Simulation summary

| crystal | symmetry | case | method | remark | result |
|---|---|---|---|---|---|
| 4H-SiC | P6₃mc | magnesium-fluorine pair (Mg_Si–Fᵢ), hexagonal Si site, spin moment 1 μB in charge state -2 and 0 μB in charge state -3 | HSE06 + one-dimensional multiphonon theory | one charge is never the lowest (negative U); the pair isn't bound at some charges; from an extrapolated curve; other routes probably dominate; such values missed their lab check badly, and real capture can be far faster | direct multiphonon capture cross-section at 300 K (hole capture at charge -3) 4.3e-20 cm²; direct multiphonon capture cross-section at 150 K (hole capture at charge -3) 3.7e-20 cm²; direct multiphonon capture cross-section at 450 K (hole capture at charge -3) 1.1e-19 cm²; direct multiphonon capture coefficient at 300 K (hole capture at charge -3) 3.9e-13 cm³/s; activation energy of the capture cross-section near 300 K (hole capture at charge -3) 0.04 eV |
| anatase TiO₂ | - | zinc substitutional on titanium, N↑ − N↓ equivalent to 2 μB at q = +2 and 1 μB at q = +1 | DD-r2SCAN + one-dimensional multiphonon theory with HSE06 coupling | the same atoms are lower as another defect; the host also self-traps holes; from an extrapolated curve; such values missed their lab check badly, and real capture can be far faster | direct multiphonon capture cross-section at 300 K (hole capture at charge +1) 6.6e-16 cm² |
| AlAs | - | hydrogen in an interstitial position, N↑ − N↓ equivalent to 1 μB at q = 0 and 0 μB at q = -1 | r2SCAN + one-dimensional multiphonon theory with HSE06 coupling | one charge is never the lowest (negative U); from an extrapolated curve; such values missed their lab check badly, and real capture can be far faster | direct multiphonon capture cross-section at 300 K (electron capture at charge 0) 5.4e-16 cm² |
| α-quartz SiO2 | P3221 | S on O's site next to interstitial H, net spin 0 μB at charge +1 and 1 μB at charge 0, in a metastable form at charge 0 | HSE06 + one-dimensional multiphonon theory | one charge is never the lowest (negative U); one vibration describes it poorly; from an extrapolated curve; such values missed their lab check badly, and real capture can be far faster | direct multiphonon capture cross-section at 300 K (electron capture at charge +1) 3.4e-14 cm²; direct multiphonon capture cross-section at 150 K (electron capture at charge +1) 6.9e-14 cm²; direct multiphonon capture cross-section at 450 K (electron capture at charge +1) 2.2e-14 cm²; direct multiphonon capture coefficient at 300 K (electron capture at charge +1) 5.7e-07 cm³/s; activation energy of the capture cross-section near 300 K (electron capture at charge +1) -0.03 eV |
| monoclinic HfO₂ | - | vacancy-hydrogen pair (V_Hf–Hᵢ), N↑ − N↓ equivalent to 1 μB at q = -2 and 0 μB at q = -3 | HISS + one-dimensional multiphonon theory with HSE06 coupling | one charge is never the lowest (negative U); the host also self-traps holes; from an extrapolated curve; near or past the s-wave limit, so it only shows fast capture; depends on where the coupling is taken; such values missed their lab check badly, and real capture can be far faster | direct multiphonon capture cross-section at 300 K (hole capture at charge -3) 9.7e-14 cm² |
| wurtzite AlN | P63mc | Pt on Al's site, net spin 3 μB at charge 0 and 2 μB at charge -1 | r2SCAN + one-dimensional multiphonon theory with HSE06 coupling | other routes probably dominate; such values missed their lab check badly, and real capture can be far faster | direct multiphonon capture cross-section at 300 K (hole capture at charge -1) 9.1e-23 cm² |
| β-Si₃N₄ | - | vacancy-hydrogen pair (V_N–Hᵢ), N site with 3 Si ligands, mean bond length 1.74 Å, net spin moment 1 μB when the charge is -1 and 0 μB when it is -2, metastable geometry at charge -1 | r2SCAN + one-dimensional multiphonon theory with HSE06 coupling | one charge is never the lowest (negative U); other routes probably dominate; such values missed their lab check badly, and real capture can be far faster | direct multiphonon capture cross-section at 300 K (electron capture at charge -1) 1.4e-23 cm² |
| c-In₂O₃ | - | zinc substitutional on indium, In site with 6 O ligands, mean bond length 2.19 Å, net spin moment 1 μB when the charge is 0 and 0 μB when it is -1, metastable geometry at charge 0 | HSE06 + one-dimensional multiphonon theory | the same atoms are lower as another defect; the host also self-traps holes; from an extrapolated curve; near or past the s-wave limit, so it only shows fast capture; such values missed their lab check badly, and real capture can be far faster | direct multiphonon capture cross-section at 300 K (hole capture at charge -1) 4.7e-12 cm²; direct multiphonon capture cross-section at 150 K (hole capture at charge -1) 8.2e-12 cm²; direct multiphonon capture cross-section at 450 K (hole capture at charge -1) 3.6e-12 cm²; direct multiphonon capture coefficient at 300 K (hole capture at charge -1) 2.5e-05 cm³/s; activation energy of the capture cross-section near 300 K (hole capture at charge -1) -0.02 eV |
| β-Ga₂O₃ | C2/m | palladium substitutional on gallium, on Ga bonded to 6 O at 2.00 Å on average, magnetization 0 μB per cell at charge +1 and 1 μB per cell at charge 0 | HISS + one-dimensional multiphonon theory with HSE06 coupling | the host also self-traps holes; such values missed their lab check badly, and real capture can be far faster | direct multiphonon capture cross-section at 300 K (hole capture at charge 0) 8.4e-20 cm² |
| wurtzite GaN | P63mc | Mn on Ga's site next to Sn on Ga's site, net spin 3 μB at charge +2 and 4 μB at charge +1 | DD-r2SCAN + one-dimensional multiphonon theory with HSE06 coupling | the pair isn't bound at some charges; from an extrapolated curve; such values missed their lab check badly, and real capture can be far faster | direct multiphonon capture cross-section at 300 K (hole capture at charge +1) 1.7e-16 cm² |
| HfZrO4 | Pc | C on O's site, on the O site with 2 Hf + 2 Zr neighbours at a mean 2.19 Å, and after taking an electron on the O site with 2 Hf + 2 Zr neighbours at a mean 2.19 Å, net spin 0 μB at charge +4 and 1 μB at charge +3, in a metastable form at charge +3 | HISS + one-dimensional multiphonon theory with HSE06 coupling | it has rearranged away from the named sites; the carrier changes its orbital on the way; from an extrapolated curve; near or past the s-wave limit, so it only shows fast capture; such values missed their lab check badly, and real capture can be far faster | direct multiphonon capture cross-section at 300 K (electron capture at charge +4) 9.4e-13 cm² |
| ZnO | - | technetium substitutional on zinc, net spin moment: 3 μB for charge +2, 4 μB for charge +1, metastable defect configuration for charge +2 | DD-r2SCAN + one-dimensional multiphonon theory with HSE06 coupling | from an extrapolated curve; such values missed their lab check badly, and real capture can be far faster | direct multiphonon capture cross-section at 300 K (hole capture at charge +1) 2e-21 cm² |